| formula | symmetry | method | result |
|---|---|---|---|
| Sr2NiAgSi6 | No. 38 | r2SCAN meta-GGA | atomic volume 18.4 A^3/atom |
| TiAg2Zn | No. 139 | DFT (PBEsol) | Poisson's ratio (Voigt–Reuss–Hill average) 0.383 |